DFT results

At the HSE06 + Boltzmann transport with a constant mean free path level, 3R-Nb2CS2 (r²SCAN geometry) (remark: the same calculation in r2SCAN missed its lab check; without dispersion, so weakly bound layers or chains may lie too far apart; the mean Hall coefficient's sign depends on the scattering that is assumed; so anisotropic that a polycrystal's value can lie far from the mean) shows an ordinary low-field Hall coefficient RH for B ∥ a at 295 K (negative for electrons) of 2.41 ×10⁻¹⁰ m³/C, an ordinary weak-field Hall coefficient at 295 K with the field along the c axis (negative for electron-like carriers) of -5.53 ×10⁻¹⁰ m³/C and a low-field ordinary Hall constant at 295 K, averaged over field directions (positive if hole-like) of -0.236 ×10⁻¹⁰ m³/C.

According to DD-RSH-CAM, Ga_{Mg} in normal spinel magnesium aluminum oxide (remark: a lower state may be missing; a further charge may be stable; this method missed its lab check) has a maximum stable charge state of 1 e and a lowest stable defect charge state of -1 e.

According to ωB97M-V//ωB97X-D3(BJ), the Br⁻ + CF2Br⁺ ion-pair channel of gas-phase CF2Br2 under electron impact (remark: not checked against measurements) has a thermochemical reaction threshold ΔE(0 K) of 7.74 eV.

At the hybrid DFT (HSE06) level, F substituting for S in free-standing monolayer GaS (remark: such values missed their lab check) shows a donor level (+/0) above Ev of 1.80 eV, a donor level (+/0) below Ec of 1.44 eV, a (+1/0) charge transition level relative to the vacuum level of -4.98 eV, an acceptor level (0/−) above Ev of 2.28 eV, an acceptor level (0/−) below Ec of 0.96 eV and a (0/-1) charge transition level relative to the vacuum level of -4.49 eV.

According to RPBE//rev-vdW-DF2, the reaction Cu(acac)* + H* → Cu* + Hacac* on Al-terminated θ-CuAl2(001) (Hacac: acetylacetone (enol), acac: acetylacetonate) (remark: this method puts whole depositions too far uphill; the surface itself rearranges) has a ΔE of reaction with adsorbates at infinite separation of 0.51 eV.

At the rev-vdW-DF2 on r2SCAN+rVV10 geometries level, one silver atom on an unsupported 1T-SnS2 monolayer with two sulfur vacancies, one on each side, at the closest possible distance (remark: the same calculation in r2SCAN+rVV10 missed its lab check) shows a binding strength at the deepest site, measured from the isolated atom (positive if bound) of 1.93 eV, an energy at the top of the pass-through barrier, relative to the atom far from the sheet of -1.13 eV, an energy change from an adatom on the pristine sheet to the most stable site of -0.35 eV and an energy relative to an adatom on the pristine sheet at the transition state for passing through of 0.44 eV.

According to r2SCAN with semicore states, an In atom (bonded to 5 O at 2.07 to 2.32 Å) in amorphous oxide with a metal composition of In:Ga:Zn = 3:1:1 (defect-free quenched configuration #2) (remark: such values missed their lab check, which had only other elements; a learned potential made the glass) has a quadrupole coupling constant C_Q of ¹¹⁵In of 227 MHz.

According to r2SCAN+rVV10, the reaction Si-CH3 + H2 → Si-H + CH4 of one molecule with one Si-CH3 bond in Si22C22O33H66 model of organosilicate glass (SiCOH) with a methyl-to-silicon ratio of 1 (final state, single site selected for low ETS, initially d(Si–C) = 1.86 Å, attacked Si bonded to 2 O + 2 C, leaving C to 3 H + 1 Si at θ = 110°, 111°, 112° from this bond) (remark: the glass is a bond-switching model) has an interatomic distance from the attacked Si center to the attacking H of the reacting molecule of 1.49 angstrom.

According to DFT (PBEsol), the band of the Si-H stretch of SiH bonded to three Si (one mode per cell) at the reacting site after the step GeH3* → GeH* + H2(g) (at two bonded surface atoms (Si-GeH3 and Si-H)) on otherwise H-covered Si(110) (1.3 nm² cell) (remark: not checked against measurements; the product may have lower forms) has an integrated IR absorption intensity per cell, polarised along the surface normal of 2.8 km/mol.

According to r2SCAN+rVV10, one CH4 molecule in a-Si:H with C_H = 10 at.% (simulation cell: H12Si108) (at rest in the lowest-energy site of one cell, centered 2.51 Å from the nearest atom of the pristine glass, shortest H–H contact 2.25 Å) (remark: a learned potential made the glass) has a 7th highest guest harmonic frequency in the frozen-host approximation of 1300 cm-1, a 8th highest guest harmonic frequency in the frozen-host approximation of 1300 cm-1, a 9th highest guest harmonic frequency in the frozen-host approximation of 1290 cm-1, a 10th highest guest harmonic frequency in the frozen-host approximation of 240 cm-1, a 11th highest guest harmonic frequency in the frozen-host approximation of 210 cm-1 and a 12th highest guest harmonic frequency in the frozen-host approximation of 180 cm-1.

According to ωB97M-V/SMD//B3LYP-D4 with no outer waters, aqueous [Ru(C2HO4)(H2O)5]²⁺ (octahedral, doublet, ligand bound by 1 carboxyl O, protonated at carboxyl O; ligand, in any protonation state: oxalate) has an IAO charge on Ru of 1.44 e, an intrinsic atomic orbital charge on the oxalate ligand of -0.58 e, an average net charge per water ligand from IAO population analysis of 0.23 e, an IAO partial charge of the most positively charged hydrogen atom of 0.456 e and a Ru spin population of 0.94.

At the r2SCAN on r2SCAN+rVV10 geometries level, an N atom (in C6H16NSi; bonded to 2 C and Si) of reacted SiH3(NiPr2) (split into C6H16NSi (on Cu) and H (on Cu)) on bare Cu(111) slab (adsorbed at an areal density of 1.14/nm²) (remark: other products may be lower) shows a ground-state QTAIM charge of N of -1.52 e, a Bader charge on core-ionised N, counting the hole's positive charge of -1.34 e and an adsorbate's uptake of Bader electrons in response to core ionisation (overstates the charge transfer) of 0.65.

At the PBEsol with a finer k-mesh on r2SCAN+rVV10 geometries level, a short-circuited TaN(111)/GaN(0001)/TaN(111) capacitor with a wurtzite film and N-terminated electrodes (8 cation layers, mismatch taken up by straining the rock-salt TaN, abrupt interfaces, no domain walls) (remark: the same calculation in r2SCAN+rVV10 missed its lab check; an electrode reconstructed; includes any change in the interface's bonding) shows a switching-induced shift of the electron injection barrier (P away from minus toward the electrode) of 0.30 eV.

According to DFT (r2SCAN), a Si DB (back bonds: 2 Si, 1 O) + F near the SiO2/Si(001) interface (depth in Si = 1.3 Å, relative to interface 1) (remark: one site in one model; the site was built around H, so may be tight; a lower structure may be missing; not checked against measurements) has an energy of passivation with F2 molecules as the source or sink of atoms (EF midway between the Si VBM and CBM, negative if exothermic) of -5.48 eV and a reaction energy for passivation by HF with release of 1/2 H2 (EF at Si mid-gap, negative = exothermic) of -2.66 eV.

According to DFT (r2SCAN), the F_{C}–Ti_{Si} pair in 4H-silicon carbide (4H polytype, charge +3, C1 symmetry, atom: the defect's F, with 3 Si and 1 Ti as neighbours) has a highest single-atom vibrational wavenumber with all other atoms frozen of 400 cm-1, an Einstein wavenumber along the intermediate principal axis (all other atoms fixed) of 230 cm-1 and a single-atom vibrational frequency in the softest direction with all other atoms frozen of 208 cm-1.

According to LAK on r2SCAN geometries, an O atom (neighbours Zn at 1.86 Å (which has 3 O), Zn at 1.92 Å (4 O), In at 2.11 Å (5 O); 3.58 Å from the defect) at an O vacancy (charge +1; the missing O was bonded to 2 Ga and 1 Zn; nearest metals Ga at 1.8 Å, Ga at 1.8 Å, Zn at 2.1 Å, Zn at 2.9 Å and Zn at 3.6 Å) in low-density amorphous InGaZnO4 (5.24 g/cm³) (remark: not checked against measurements; a learned potential made the glass; the structure isn't a minimum in HSE06; this form is never the stable one in HSE06) has an isotropic component of the ¹⁷O hyperfine tensor of -36.7 MHz, a ¹⁷O HFC tensor principal value of least magnitude of -25.3 MHz, a ¹⁷O hyperfine principal value (intermediate in magnitude) of -25.5 MHz and a ¹⁷O hyperfine principal value (largest in magnitude) of -59.2 MHz.

At the DFT (r2SCAN) level, cubic GaAs (gallium(III) arsenide) (No. 216) (stretched along [111] with all other stress components relaxed to a constant 4 GPa hydrostatic pressure, stress and strain in excess of their hydrostatic values) shows a transverse strain ε_[1-10] under an applied tensile strain of 15% of -2.0 %, a transverse strain ε_[1-10] under an applied tensile strain of 17.5% of -2.0 %, a transverse strain ε_[1-10] under an applied tensile strain of 20% of -2.0 % and a transverse strain ε_[1-10] under an applied tensile strain of 22.5% of -1.9 %.

At the ωB97M-V//ωB97X-D3(BJ) level, gaseous IrOCl4 (name: tetrachlorooxoiridium) (remark: not checked against measurements; spin-contaminated) shows a vertical electron affinity of 4.28 eV.

According to r2SCAN+rVV10, TiCl4 on non-crystalline HfO2 with 6.7 F per nm² (associative (non-dissociative) adsorption at 0.84 nm⁻²) (remark: one small patch, and a learned potential made the glass; the surface is metastable, as it has a lower form; a bond of the surface opens) has a shortest Cl-Hf bond length between adsorbate and surface of 2.62 angstrom, a shortest Ti-F bond length between adsorbate and surface of 2.23 angstrom, a shortest Ti-O bond length between adsorbate and surface of 2.05 angstrom and a largest change in Ti-Cl bond length on adsorption of 0.305 angstrom.

According to r2SCAN+rVV10, Ag_6 cluster on the clean TaC(100) surface (most stable structure located, not reacted with the substrate) (remark: this method missed its lab check) has a binding energy per atom relative to isolated adatoms (positive = bound) of 0.69 eV, a dissociation energy for loss of one atom as an isolated adatom of 0.92 eV, an energy per atom relative to the bulk metal of 0.66 eV, a cohesive energy per atom of the adsorbed cluster, including its bonding to the surface, vs. free atoms (positive = bound) of 2.51 eV, an energy to split into supported clusters of 4 and 2 atoms of 1.15 eV and an energy to split into supported clusters of 3 and 3 atoms of 1.50 eV.

According to ωB97M-V//ωB97X-D3(BJ), gaseous GeOCl (name: chlorooxogermanium) has an O-centred 2p character of the orbital holding the additional electron in the structurally relaxed anion of 52 %, a Cl-centred 3p character of the orbital holding the additional electron in the structurally relaxed anion of 20 %, a Ge-centred 4s character of the orbital holding the additional electron in the structurally relaxed anion of 16 %, a Ge-centred 4p character of the orbital holding the additional electron in the structurally relaxed anion of 9 % and a r_rms (added-electron orbital, anion at its optimized geometry) of 1.9 angstrom.

According to r2SCAN+rVV10, the removal of one surface atom as H2O(g) on (0001) face of low quartz (SiO2), initially adsorbate-free and closed by Si–O–Si linkages, with HF adsorbed to an areal density of 4.9 nm⁻² (lateral cell area of 1.44 nm²) (remark: not checked against measurements; a rebuilt layer, which a real surface needn't reach; an upper bound) has a lowest removal energy found among the sites, with any ligands supplied by the surface of 1.37 eV.

According to DD-PBE0 on HSE06 geometries, interstitial Co in wurtzite GaN (P63mc) (charge +2, spin 3/2, about C3v symmetry, nucleus: Ga with 4 N at 1.94 to 1.98 Å, 3.82 Å from the atom with the most spin, mean of 3 alike) (remark: the isotropic part lacks core polarization) has an A_iso(⁶⁹Ga) of -0.79 MHz and an axial hyperfine coupling constant b of ⁶⁹Ga (with A∥ = a + 2b) of 0.46 MHz.

According to DFT (r2SCAN), Ti on Al's site in a stack of amorphous Al2O3 between TiN(001) electrodes with 5.2 more O per nm² (2.2 Å from the electrode's outer plane at interface 1, at a site bonded to 1 N + 5 O, 8.6×10¹³ per cm²) (remark: one site in one model; only its sign was checked against measurements) has a change in electron barrier height, ΔΦB,n (positive = higher EWF) of -0.19 eV.